Within transition-state theory on r2SCAN+rVV10, the reaction OH* + nPrCOOH → C4H7O2* + H2O (nPrCOOH = butanoic acid) on amorphous SiO2 with 4.1 OH per nm² (1.45 nm² cell, gas at 10 Pa) (remark: not checked against measurements; one patch of a glass that a learned potential made; the slab has a lower form) is found to have an Arrhenius-form activation energy for release of the gaseous product from the surface at 250 °C of 0.53 eV, a log10 of the prefactor of desorption of the gaseous product in s⁻¹ at 250 °C of 15.6 and a log10[k_des(product) (s⁻¹)] at 250 °C of 10.5.

Within transition-state theory on rev-vdW-DF2//r2SCAN+rVV10, the reaction NH2* + OctSH → C8H17S* + NH3 (OctSH = 1-octanethiol) on a-Si₃N₄ with an areal density of 4.3 per nm² for NH₂ and 4.3 per nm² for NH (cell footprint 2.33 nm², gas pressure set to 10 Pa) (remark: not checked against measurements; its edge-sharing tetrahedra may be unusually reactive; one patch of a glass that a learned potential made; the slab has a lower form) is found to have an Arrhenius-form activation energy for release of the gaseous product from the surface at 250 °C of 0.38 eV and a log10[k_des(product) (s⁻¹)] at 250 °C of 11.1.

The reaction O-H* + APTES → O-Si(OEt)2(C3H8N)* + EtOH (APTES = (3-aminopropyl)triethoxysilane) on non-crystalline HfO₂ with 6.7 surface OH groups per square nanometer (cell footprint 1.19 nm², gas pressure set to 10 Pa) was studied in transition-state theory on rev-vdW-DF2//r2SCAN+rVV10 (remark: not checked against measurements; one patch of a glass that a learned potential made; with estimated vibrations), where its Arrhenius-form activation energy for release of the gaseous product from the surface at 250 °C equals 0.53 eV and its log10[k_des(product) (s⁻¹)] at 250 °C equals 11.2.

Within transition-state theory on rev-vdW-DF2//r2SCAN+rVV10, the reaction O-H* + HfCp(OMe)3 → O-Hf(C5H5)(OMe)2* + MeOH (HfCp(OMe)3 = (cyclopentadienyl)trimethoxohafnium) on non-crystalline TiO₂ with 4.1 surface OH groups per square nanometer (cell footprint 1.46 nm², gas pressure set to 10 Pa) (remark: not checked against measurements; one patch of a glass that a learned potential made; with estimated vibrations) is found to have an Arrhenius-form activation energy for release of the gaseous product from the surface at 250 °C of 1.15 eV and a log10[k_des(product) (s⁻¹)] at 250 °C of 7.4.

The reaction Ru(cymene)(chd) → Ru(cymene)* + chd (with one of the surface's OH pulled off it and onto the Ru in the product's settled form; Ru(cymene)(chd) = (1,3-cyclohexadiene)(p-cymene)ruthenium) on native copper oxide modeled as Cu₂O(100) with 5.6 bridging OH nm⁻² (cell footprint 1.43 nm², gas pressure set to 10 Pa) was studied in transition-state theory on optB88-vdW//r2SCAN+rVV10 (remark: not checked against measurements; with estimated vibrations), where its Arrhenius-form activation energy for release of the gaseous product from the surface at 250 °C equals 0.82 eV and its log10[k_des(product) (s⁻¹)] at 250 °C equals 8.1.

Within transition-state theory on r2SCAN+rVV10, the reaction [C4H10O3P]* + Mo(cht)(CO)3 → [C4H10O3P]Mo(cht)(CO)2* + CO (Mo(cht)(CO)3 = tricarbonyl(cycloheptatriene)molybdenum) at a full inhibitor layer of butylphosphonic acid (bound by BuPO3H2 + OH* → PC4H10O3* + H2O; 5.4 per nm²), less one molecule per cell, on amorphous Al2O3 with 7.2 OH per nm² (1.11 nm² cell, gas at 10 Pa) (remark: not checked against measurements; one patch of a glass that a learned potential made; the reference layer relaxed to a lower form; the separated products may be too high; the slab has a lower form; with estimated vibrations) is found to have an Arrhenius-form activation energy for release of the gaseous product from the surface at 250 °C of 0.51 eV, a log10 of the prefactor of desorption of the gaseous product in s⁻¹ at 250 °C of 15.9 and a log10[k_des(product) (s⁻¹)] at 250 °C of 11.0.